DFT results

Task: estimate the rMS-RPBEl result for CaLiP (P63/mmc).
Answer: V/N 20 Å^3/atom

Task: estimate the r2SCAN-L result for Na2AlGaS4 (I-42m) (remark: doubtful).
Answer: average electron effective mass 0.30 m₀

Task: estimate the DFT (r2SCAN) result for Na2AcYTe2S2 (P2/m) (remark: doubtful).
Answer: average electron effective mass 0.48 m₀

Task: estimate the DFT (r2SCAN) result for SrH2CaO2BrCl (Cm) (in the SrH2PbO2BrCl lattice).
Answer: computed energy gap 5.1 eV